* OH-terminated α-Al₂O₃(0001) with a bridging-OH coverage of 15.3 per nm², reaction O-H* + Hf(NEt2)4 → O-Hf(NEt2)3* + HNEt2 (first ligand exchange), 1.37 nm² surface cell: transition-state theory on r2SCAN+rVV10 (remark: this method missed its lab check on barriers; a higher saddle may lie on the way) lg(k/s⁻¹), adsorbed state → TS, at 100 °C 4.4, lg(k/s⁻¹), adsorbed state → TS, at 200 °C 6.2, lg(k/s⁻¹), adsorbed state → TS, at 300 °C 7.3, lg(k/s⁻¹), adsorbed state → TS, at 400 °C 8.1
* amorphous InGaZnO4 with 6.9 OH per nm², reaction O-AlMe(OiPr)* + H2O → O-Al(OH)(OiPr)* + CH4 (co-reactant's ligand exchange; following O-H* + AlMe2(OiPr) → O-AlMe(OiPr)* + CH4; the grafted Al is bonded to two O of the surface), 1.16 nm² cell: transition-state theory on r2SCAN+rVV10 (remark: this method missed its lab check on barriers; one patch of a glass that a learned potential made) lg(k/s⁻¹), adsorbed state → TS, at 400 °C 3.5
* 4H-SiC(0001̄) slab with the remaining surface sites capped by H atoms, reaction SiH3* + H* → SiH2* + H2(g) (elimination from an adsorbed fragment; the group's H leaves with the other site's H) at two neighbouring top atoms (C-SiH3 and C-H), 0.98 nm² supercell: transition-state theory on HSE06-D3(BJ)//r2SCAN+rVV10 with a CCSD(T) cluster correction (remark: not checked against measurements) log_10 of the elementary rate constant k in s⁻¹ for passage over the barrier at T = 1100 °C -1.3, log_10 of the elementary rate constant k in s⁻¹ for passage over the barrier at T = 1350 °C 1.0, log_10 of the elementary rate constant k in s⁻¹ for passage over the barrier at T = 1600 °C 2.6
* Si(111) with one H on each top Si atom, etch step (*Si)SiH2(OH) + HF(g) + H2O(g) → *SiH + H2O(g) + SiH2F(OH)(g) (HF breaking the last Si-Si back bond, with H2O as the proton's relay), 1.15 nm² surface cell: transition-state theory on rev-vdW-DF2//r2SCAN+rVV10 (remark: r2SCAN+rVV10 missed its lab check on barriers) log10 of the rate coefficient in s⁻¹ for crossing the activation barrier from the adsorbed state, 25 °C -9.8, log10 of the rate coefficient in s⁻¹ for crossing the activation barrier from the adsorbed state, 250 °C -1.0, log10 of the rate coefficient in s⁻¹ for crossing the activation barrier from the adsorbed state, 600 °C 3.6